Si on In's site in free-standing monolayer InSe
functional: DFT-HSE06
remark: depends on the cell's size; the carrier is lower when delocalised; such values missed their lab check
trap level Et − Ev (0/1−): 2.60 eV
trap depth Ec − Et (0/1−): -0.33 eV
defect level ε(0/-1) with respect to the vacuum level: -3.83 eV

Ga2O3 [C2/m], β-gallia-type structure, axes b < c < a, β = 104°, in hydrostatic tension
functional: DFT-PBEsol
remark: past the peak, where the crystal may have given way; past the first instability in r2SCAN
stress under hydrostatic tension at 5% mean linear strain: 5.06 GPa

an adatom of Au on free-standing monolayer 2H-MoTe2
functional: rev-vdW-DF2
remark: such values missed their lab check
trap level Et − Ev (1+/0): 0.04 eV
trap depth Ec − Et (1+/0): 1.07 eV
defect level ε(+1/0) with respect to the vacuum level: -5.04 eV
trap level Et − Ev (0/1−): 0.86 eV
trap depth Ec − Et (0/1−): 0.25 eV
defect level ε(0/-1) with respect to the vacuum level: -4.22 eV

intermediate formed during F⁻-induced Hf–O scission of the HfO2 model cluster Hf(OH)3-OHf(OH)3 in water, 3 further explicit waters, etchant at 1 mol/L, a path on which the metal first binds the new group; at this point: with the bond whole and a new group other than water on the metal
functional: ωB97M-V/SMD//B3LYP-D4
WBI(Hf–O_leaving): 0.46
IAO partial charge of the central Hf: 1.73 e
IAO atomic charge on the departing O atom: -0.82 e
Hf–F Wiberg index for the newly created bond: 0.55

graphite(0001), one impact of a neutral 14 eV Ar atom, incident at 60° from the normal, on a line that passes 1.74 Å from C at the top and 1.03 Å from C at the top, slab at 0 K, depths below the host's highest atom, negative above it
functional: r2SCAN molecular dynamics
remark: one trajectory, not a mean
change in potential energy ΔU at t = 168.2 fs: 1.73 eV

wurtzite ZnO [P63mc, hexagonal], Ga atom occupying a Zn lattice site, charge +1, no free-carrier scattering, 1e20 defects/cm³
functional: r2SCAN + T-matrix and Boltzmann transport
remark: this method missed its lab check on dopants that give free carriers; the defect's scattering is probably a little low; the longest shear waves are probably too slow
avg. phonon-defect scattering rate (ΔIFC only, f = 0.5 THz): 0.0091 ns⁻¹
avg. phonon-defect scattering rate (ΔIFC only, f = 1 THz): 0.12 ns⁻¹

gaseous LaCl2⁻, singlet, anion of: lanthanum dichloride
functional: ωB97X-D3(BJ)
Hirshfeld charge on La: -0.16 e
Hirshfeld partial charge on each chlorine atom: -0.42 e

substitutional Al at the Hf site in an amorphous HfO2 stack between TiN(001) electrodes with 5.2 extra O/nm², 5.6 Å from the electrode's outer plane at interface 1, in the amorphous HfO2, at a site bonded to 7 O, 8.6×10¹³ per cm²
functional: DFT-r2SCAN
remark: one site in one model
charge state q(EF = EF,electrode): -1 e
number of electrons donated to the metal gate by the defect, Bader partitioning: -0.35
qB(Al), the net Bader charge: 2.60 e
shortest bond length of the Al atom, to O: 1.85 Å

copper (111) surface, bare before adsorption, with 4.6 × 10¹⁴ Br atoms/cm² adsorbed, 0.66 nm² cell
functional: r2SCAN+rVV10
remark: this method missed its lab check on level shifts
φ: 5.05 eV
work function shift with respect to the unmodified surface: 0.10 eV

amorphous SiN:H containing 20 at.% hydrogen (modeled as Si44N62H26), reaction Si-H + HBr → Si-Br + H2 of one molecule with one Si-H bond, at one 1.47 Å bond picked as typical, with the attacked Si bonded to 1 H and 3 N, and the leaving H to 1 Si
functional: transition-state theory on r2SCAN+rVV10
remark: not checked against measurements; the glass is a bond-switching model; the highest of 2 saddles; rough, as the saddle's unstable mode wasn't resolved; no tunnelling or back reaction
log₁₀(k0/s⁻¹) at 25 °C, with the zero-point term absorbed into the prefactor k0: 12.7
base-10 logarithm of the unimolecular rate constant in s⁻¹ for reaction of the pre-reactive complex at 400 °C: 6.4
log₁₀ k_eff (effective rate per bond in s⁻¹, equilibrium with 1 bar gas, 400 °C): -5.3
log₁₀(k0/s⁻¹) at 400 °C, with the zero-point term absorbed into the prefactor k0: 12.5
base-10 logarithm of the unimolecular rate constant in s⁻¹ for reaction of the pre-reactive complex at 900 °C: 9.0
log₁₀ k_eff (effective rate per bond in s⁻¹, equilibrium with 1 bar gas, 900 °C): -0.7

cubic AlAs, F atom occupying an As lattice site
functional: r2SCAN with HSE06 band edges
remark: such peaks were too low in GaN
emission peak energy for radiative electron capture in charge state +2: 0.78 eV

interstitial H near the interface of Al2O3 on Al0.25Ga0.75N(0001), 2.4 Å into the amorphous Al2O3 from interface 1, the Ga face, (0001), of Al0.25Ga0.75N against Al2O3, bonded to 1 O at charge +1, bonded to 3 Al at charge -1
functional: DFT-HSE06
remark: one site in one model; a metastable level; this method missed its lab check; includes rebonding
vertical trap level above EV of Al0.25Ga0.75N, charge state 0 → -1: 4.23 eV
lattice relaxation energy following the vertical 0 → -1 transition: 2.87 eV
configuration coordinate displacement ΔQ for the 0/-1 transition: 9.2 amu^½ Å

extra In atom in amorphous fluorosilicate glass (SiOF) with 7% F, charge 0, mean over cells' lowest sites
functional: DFT-r2SCAN
remark: not checked against measurements; the glass is a bond-switching model
heat of solution relative to bulk In: 2.19 eV
formation energy with μ_In set to the energy of an isolated In atom: -0.20 eV

InGaZnO4 (amorphous), In atom (bonded to 5 O; 3.95 Å from the defect) at an O vacancy holding one H (charge -1; as H on metal; the missing O was bonded to 1 In, 1 Ga and 1 Zn; nearest metals Zn at 2.0 Å, In at 2.1 Å, Ga at 2.2 Å, Ga at 2.6 Å and Ga at 2.9 Å)
functional: HSE06 on r2SCAN geometries
remark: such values missed their lab check, which had only other elements; a learned potential made the glass; it may ionize in a larger cell; metals trap two of the electrons, and in HSE06 such forms are almost never as stable as charge +1
¹¹⁵In C_Q: -185 MHz

tetragonal W2N (tungsten nitride) [I41/amd, tetragonal], Ta interstitial migration
functional: DFT-r2SCAN
remark: not checked against measurements; the host's order may not be its lowest; the ideal crystal is unstable in this method; a lower path may be missing
Em along [100]: 1.27 eV
Em (3D): 1.79 eV
dissolution energy of Ta at the rate-limiting saddle point (reference: bulk tantalum): 9.03 eV
direct interstitial hopping barrier (no intermediate substitutional configuration): 0.71 eV

isolated Cu adatom on W(110) whose top layer contains Ru at a fraction of 1/4
functional: transition-state theory on r2SCAN+rVV10
remark: not checked against measurements; the added element's arrangement is assumed
surface-diffusion hop rate per path, lowest-barrier direction, 25 °C: 780000 s⁻¹
surface-diffusion hop rate per path, lowest-barrier direction, 100 °C: 1.4e+07 s⁻¹
surface-diffusion hop rate per path, lowest-barrier direction, 250 °C: 3.8e+08 s⁻¹
surface-diffusion hop rate per path, lowest-barrier direction, 400 °C: 2.4e+09 s⁻¹

amorphous Ga-Zn oxide (Ga:Zn = 5:1), Ga atom (bonded to 4 O at 1.85 to 1.87 Å) (the higher in coupling of 2 such), defect-free, quenched sample 2
functional: HSE06 on r2SCAN geometries
remark: such values missed their lab check; a learned potential made the glass
⁷¹Ga quadrupole coupling C_Q (eQV_zz/h): 19.3 MHz

amorphous In-Ga-Zn oxide (In:Ga:Zn = 3:1:2), interstitial H (charge 0; as H on metal; nearest metals Zn at 1.8 Å, In at 2.3 Å, In at 2.8 Å, Zn at 3.0 Å and Ga at 3.1 Å)
functional: DFT-r2SCAN
remark: not checked against measurements; a learned potential made the glass; the structure isn't a minimum in HSE06; this form is never the stable one in HSE06
overall ESR hyperfine broadening from In, Ga and H nuclei (standard deviation σ): 24.7 mT
standard deviation of the full EPR spectrum due to In, Ga and H hyperfine splittings excluding the largest-contributing nucleus: 16.6 mT
normalized participation ratio of the spin density (~170-atom cell): 0.028

wurtzite Al0.83Sc0.17N with 4.17% La on the cation sublattice, stress-free, one quasi-random Al38Sc8La2N48 cell, single domain
functional: DFT-HSE06
remark: the same calculation in r2SCAN+rVV10 missed its lab check
d33: 10.0 pm/V
d31: -4.0 pm/V
d15: -3.9 pm/V
effective thin-film piezoelectric constant d33,f, clamped in plane, along c: 6.54 pm/V

amorphous InGaZnO_x (In/Ga/Zn molar ratio 2/1/3), In atom (bonded to 6 O at 2.12 to 2.51 Å), defect-free, quenched sample 2
functional: HSE06 on r2SCAN geometries
remark: such values missed their lab check, which had only other elements; a learned potential made the glass
¹¹⁵In C_Q: 223 MHz

amorphous In-Zn oxide (In:Zn = 5:1), In atom (neighbours O at 2.05, 2.23, 2.27 and 2.30 Å; nearest metal In at 3.10 Å; 1.74 Å from the defect) with the most spin in its sphere at an O vacancy (charge +1; the missing O was bonded to 3 In and 1 Zn; nearest metals In at 1.7 Å, Zn at 2.4 Å, In at 2.7 Å, In at 2.9 Å and In at 2.9 Å)
functional: LAK on r2SCAN geometries
remark: not checked against measurements; a learned potential made the glass; it may ionize in a larger cell; the isotropic part lacks core polarization; this form is never the stable one in HSE06
isotropic part of the ¹¹⁵In hyperfine tensor: 4144 MHz
principal ¹¹⁵In hyperfine coupling constant of least magnitude: 4081 MHz
¹¹⁵In HFCC (intermediate-magnitude principal component): 4088 MHz
¹¹⁵In hyperfine coupling tensor principal component (largest in magnitude): 4263 MHz

V_O defect in the interface region of a-Al2O3 on a-InGa3Zn2O8, 1.7 Å into the amorphous InGa3Zn2O8 from interface 2, total charge 0, reaction: the O vacancy + H2 → 2 H on its cations
functional: RPBE
remark: one path at one site in one model; not checked against measurements
reaction energy, ΔE: 0.07 eV

the gas-phase reaction NbF4Cl → NbF4 + Cl
functional: ωB97M-V//PBE0-D3(BJ)
remark: not checked against measurements
enthalpy of bond dissociation at 298 K: 346.4 kJ/mol
Gibbs free energy of reaction at 298 K and 1 bar: 305 kJ/mol
Gibbs free energy of reaction at 500 K and 1 bar: 277 kJ/mol
Gibbs free energy of reaction at 700 K and 1 bar: 248 kJ/mol

Gd-doped rocksalt Al0.83Sc0.17N with 2.08% of the cation sites substituted, stress-free, one quasi-random Al39Sc8GdN48 cell
functional: DFT-PBEsol
remark: not checked against measurements
a: 4.159 Å

the gas-phase reaction WCl5 + Si(OH)(OSiH3)3 → W(OH)Cl4 + SiCl(OSiH3)3, second reactant: a molecular model of a lone silanol; surface modeled: silica
functional: CCSD(T)//ωB97X-D3(BJ)
remark: not checked against measurements; strong spin-orbit coupling is left out
enthalpy of reaction at 298 K: 1.8 kJ/mol

N vacancy near the interface of Si3N4 on the polar faces of GaN, 1.2 Å into the amorphous Si3N4 from interface 1, the Ga face, (0001), of GaN against Si3N4, at a site bonded to 1 Ga + 2 Si
functional: DFT-HSE06
remark: one site in one model
total spin magnetization in charge state 0: 1 Bohr magnetons
shortest distance between neighbouring atoms across the vacancy, Si-Ga, charge state 0: 2.56 Å
maximum Hirshfeld spin moment on a single atom (Si), charge state 0: 0.31 Bohr magnetons

zircon-type HfSiO4, vacancy on the Hf sublattice, charge +2, spin 1, about C2 symmetry
functional: r2SCAN on HSE06 geometries
remark: the state is in doubt
net unpaired spin on all hafnium atoms combined: -0.02 electrons
net unpaired spin on all oxygen atoms combined: 2.04 electrons
net unpaired spin on all silicon atoms combined: -0.02 electrons

the gas-phase ion-pair formation e⁻ + SeMe(SMe) → SeMe⁺ + SMe⁻ + e⁻
functional: CCSD(T)//ωB97X-D3(BJ)
remark: not checked against measurements
reaction threshold energy from thermochemistry at 0 K: 9.42 eV

Sn_6 on single-layer MoS2, lowest form found, unreacted with the surface
functional: DFT-PBEsol
remark: the same calculation in r2SCAN+rVV10 missed its lab check; the program warned about an electronic state
binding energy per atom relative to free atoms (positive = bound): 2.97 eV

electron-impact polar dissociation of InO gas to O⁻ + In⁺
functional: CCSD(T)//ωB97X-D3(BJ)
remark: not checked against measurements
reaction threshold energy from thermochemistry at 0 K: 7.65 eV

methyl-terminated OSG (SiCOH) with Me/Si ≈ 0.67 (Si27C18O45H54 cell), reaction Si-CH3 + CH3OH → Si-OCH3 + CH4 of one molecule with one Si-CH3 bond, at one 1.84 Å bond picked for a low transition state and for a low product, with the attacked Si bonded to 3 O and 1 C, and the leaving C to 3 H and 1 Si at angles of 109°, 112° and 112° to the bond
functional: transition-state theory on r2SCAN+rVV10
remark: not checked against measurements; the glass is a bond-switching model; no tunnelling or back reaction
log₁₀(k0/s⁻¹) at 25 °C, with the zero-point term absorbed into the prefactor k0: 14.1
base-10 logarithm of the unimolecular rate constant in s⁻¹ for reaction of the pre-reactive complex at 400 °C: -2.0
log₁₀ k_eff (effective rate per bond in s⁻¹, equilibrium with 1 bar gas, 400 °C): -5.7
log₁₀(k0/s⁻¹) at 400 °C, with the zero-point term absorbed into the prefactor k0: 13.0
base-10 logarithm of the unimolecular rate constant in s⁻¹ for reaction of the pre-reactive complex at 900 °C: 4.0
log₁₀ k_eff (effective rate per bond in s⁻¹, equilibrium with 1 bar gas, 900 °C): -1.1

diffusion of the Si self-interstitial along the coincidence interface of B20 CoSi(001) with Ti-terminated TiN(111), matched at 6:15 surface cells, rotated by 0°, TiN strained by 1.5% and -2.4%
functional: RPBE
remark: the same calculation in r2SCAN missed its lab check; an idealized interface; not relaxed in its magnetic state; the defect's lowest form includes an antisite, and might come apart; the interface was relaxed in a higher electronic state
defect segregation energy with respect to bulk CoSi (negative = bound): -4.30 eV